amorphous In-Ga-Zn oxide (In:Ga:Zn = 1:2:1), O atom (neighbours Ga at 1.82 Å (which has 4 O), In at 2.11 Å (5 O), In at 2.18 Å (5 O); 3.09 Å from the defect) at an O vacancy (charge 0; the missing O was bonded to 2 In and 1 Ga; nearest metals Zn at 1.5 Å, Ga at 1.8 Å, In at 2.2 Å, In at 2.4 Å and In at 3.7 Å)
functional: r2SCAN with a full core hole
remark: such values missed their lab check; a learned potential made the glass
defect-induced shift of the same atom's O K-edge onset: 0.04 eV
centre-of-gravity shift of the O K-edge absorption spectrum with respect to the same atom in the defect-free cell: 0.03 eV

underdense amorphous InGaZnO₄ of density 5.53 g/cm³, O atom (of a hydroxyl; neighbours Zn at 2.05 Å (which has 4 O), In at 2.16 Å (6 O), In at 2.57 Å (6 O); H at 0.968 Å; 0.97 Å from the defect) at interstitial H (charge +1; as a hydroxyl; nearest metals Zn at 2.4 Å, In at 2.6 Å, In at 2.7 Å, Ga at 2.9 Å and In at 3.4 Å)
functional: LAK with a full core hole on r2SCAN geometries
remark: such values missed their lab check; a learned potential made the glass; includes a lasting rearrangement of the glass
defect-induced shift of the same atom's O K-edge onset: 1.94 eV
centre-of-gravity shift of the O K-edge absorption spectrum with respect to the same atom in the defect-free cell: 1.10 eV

amorphous-phase Ga₂O₃, O atom (neighbours Ga at 1.85 Å (which has 4 O), Ga at 1.91 Å (5 O), Ga at 1.96 Å (5 O); 2.31 Å from the defect) at an O vacancy (charge +2; the missing O was bonded to 4 Ga; nearest metals Ga at 2.1 Å, Ga at 2.2 Å, Ga at 2.3 Å, Ga at 2.5 Å and Ga at 3.4 Å)
functional: r2SCAN with half a core hole
remark: such values missed their lab check; a learned potential made the glass
defect-induced shift of the same atom's O K-edge onset: 0.33 eV
centre-of-gravity shift of the O K-edge absorption spectrum with respect to the same atom in the defect-free cell: -0.08 eV

amorphous gallium zinc oxide with an atomic Ga:Zn ratio of 5:1, O atom (neighbours Ga at 1.81 Å (which has 4 O), Ga at 1.83 Å (4 O), Zn at 2.08 Å (5 O); 2.68 Å from the defect) at an O vacancy (charge 0; the missing O was bonded to 3 Ga; nearest metals Ga at 1.6 Å, Ga at 1.7 Å, Ga at 2.3 Å, Ga at 3.2 Å and Ga at 3.3 Å)
functional: r2SCAN with a full core hole
remark: such values missed their lab check; a learned potential made the glass; includes a lasting rearrangement of the glass
defect-induced shift of the same atom's O K-edge onset: -0.73 eV
centre-of-gravity shift of the O K-edge absorption spectrum with respect to the same atom in the defect-free cell: 0.33 eV

amorphous 3:2:1 indium-gallium-zinc oxide, O atom (neighbours Ga at 1.88 Å (which has 4 O), Zn at 1.97 Å (4 O), In at 2.05 Å (5 O); 2.72 Å from the defect) at an O vacancy (charge 0; the missing O was bonded to 1 In and 2 Ga; nearest metals Ga at 1.5 Å, In at 1.9 Å, Ga at 2.2 Å, Ga at 3.4 Å and Ga at 3.5 Å)
functional: r2SCAN with a full core hole
remark: such values missed their lab check; a learned potential made the glass
defect-induced shift of the same atom's O K-edge onset: 0.02 eV
centre-of-gravity shift of the O K-edge absorption spectrum with respect to the same atom in the defect-free cell: -0.16 eV

amorphous gallium zinc oxide with an atomic Ga:Zn ratio of 1:1, O atom (of a hydroxyl; neighbours Ga at 1.85 Å (which has 4 O), Ga at 1.88 Å (4 O); H at 1.028 Å; 1.03 Å from the defect) at interstitial H (charge +1; as a hydroxyl; nearest metals Ga at 2.4 Å, Ga at 2.5 Å, Ga at 2.5 Å, Zn at 2.6 Å and Zn at 2.7 Å)
functional: r2SCAN with a full core hole
remark: such values missed their lab check; a learned potential made the glass
defect-induced shift of the same atom's O K-edge onset: 2.56 eV
centre-of-gravity shift of the O K-edge absorption spectrum with respect to the same atom in the defect-free cell: 1.43 eV

amorphous 1:4:1 indium-gallium-zinc oxide, O atom (neighbours Ga at 1.92 Å (which has 4 O), In at 2.15 Å (5 O), Ga at 2.18 Å (5 O), In at 2.19 Å (5 O); 2.5 Å from the defect) at an O vacancy (charge +2; the missing O was bonded to 1 In and 2 Ga; nearest metals In at 2.2 Å, Ga at 2.7 Å, Ga at 2.8 Å, In at 3.3 Å and Ga at 3.5 Å)
functional: LAK with a full core hole on r2SCAN geometries
remark: such values missed their lab check; a learned potential made the glass
defect-induced shift of the same atom's O K-edge onset: -0.68 eV
centre-of-gravity shift of the O K-edge absorption spectrum with respect to the same atom in the defect-free cell: -0.09 eV

amorphous 3:1:1 indium-gallium-zinc oxide, O atom (neighbours In at 2.08 Å (which has 4 O), In at 2.26 Å (4 O), In at 2.26 Å (6 O); 2.29 Å from the defect) at an O vacancy (charge 0; the missing O was bonded to 4 In; nearest metals In at 1.8 Å, In at 1.9 Å, In at 2.3 Å, In at 2.8 Å and Zn at 3.8 Å)
functional: LAK with a full core hole on r2SCAN geometries
remark: such values missed their lab check; a learned potential made the glass; the structure isn't a minimum in HSE06; includes a lasting rearrangement of the glass
defect-induced shift of the same atom's O K-edge onset: -1.07 eV
centre-of-gravity shift of the O K-edge absorption spectrum with respect to the same atom in the defect-free cell: -0.32 eV